When Ge₂Si in I4̄m2 (+1% biaxial strain in the (110) plane) is calculated with GLLB-SC, the harmonic mean of the directional hole effective masses is 0.118 m_0. We ran mBJ on Nowotny–Juza LiZnP (-1% biaxial strain in the (001) plane) and found that its harmonic mean of the directional hole effective masses is 0.313 m_0.